{"compound": "D019 WIr3", "system": "Lu-on-W substitution (Lu_W), on 1 of 6 sublattice sites", "method": "r2SCAN+SOC", "average DOS within approximately ±0.4 eV of the Fermi level [states/eV per atom]": 0.451}
{"compound": "Mg3Au2Zn2", "space_group": "Cmmm", "method": "MS1", "remark": "doubtful", "average DOS within approximately ±0.4 eV of the Fermi level [states/eV per atom]": 0.259}
{"compound": "Sc2BiTe", "space_group": "R-3m", "method": "GGA-PBEsol", "average DOS within approximately ±0.4 eV of the Fermi level [states/eV per atom]": 0.558}
{"compound": "IrRhZnGa", "space_group": "F-43m", "system": "Pd substituting for Ir, 25% Pd", "method": "WC", "average DOS within approximately ±0.4 eV of the Fermi level [states/eV per atom]": 0.223}
{"compound": "ZrTi3Se8", "space_group": "R-3m", "method": "r2SCAN-L", "average DOS within approximately ±0.4 eV of the Fermi level [states/eV per atom]": 0.261}
{"compound": "1T-niobium disulfide", "system": "Au-on-Nb substitution (Au_Nb), on 1 of 9 sublattice sites", "method": "OFR2", "average DOS within approximately ±0.4 eV of the Fermi level [states/eV per atom]": 0.498}
{"compound": "Sc2IrCo", "space_group": "Fm-3m", "system": "neutral Co-site vacancy (V_Co), cell size N_atoms = 32", "method": "r²SCAN", "average DOS within approximately ±0.4 eV of the Fermi level [states/eV per atom]": 0.439, "spin polarization near the Fermi level [%]": -10.07, "total spin moment per cell [μB]": 2.533, "maximum local spin moment [μB]": 1.312}
{"compound": "TiPt3S3Te5", "space_group": "Cm", "method": "vdW-DF", "average DOS within approximately ±0.4 eV of the Fermi level [states/eV per atom]": 0.262}